- Mn2Cr3AlSe8 (space group R-3m): mTASK maximum local spin moment 4.547 μB
- Sc<sub>2</sub>Se (space group P-3m1), I incorporated on the Se sublattice (I<sub>Se</sub>), substitution level 1/9: PBEsol energy of substitution 2.0 eV